Calculated properties

Compound & Case & Theory & Remark & Calculated mean energy of the second-lowest minority-spin Ge p level in the gap (above the valence band edge) [eV] & Calculated bottom of the second-lowest minority-spin Ge p level in the gap (above the valence band edge) [eV] & Calculated top of the second-lowest minority-spin Ge p level in the gap (above the valence band edge) [eV] & Filling of the second-lowest minority-spin Ge p level in the gap [%] & Share on Ge of the second-lowest minority-spin Ge p level in the gap [%] \\
\hline
cubic BN (F-43m) with a 1.56% Ge fraction on the N sublattice (1.3×10²¹ cm⁻³) & regular array of uncharged dopant atoms, r2SCAN-optimized cell of the undoped host, site point group 3m, spin-orbit effects omitted & DFT (r2SCAN) & not checked against measurements; another form is close in energy, and other methods may prefer it & 2.78 & 2.63 & 3.01 & 0.0 & 36 \\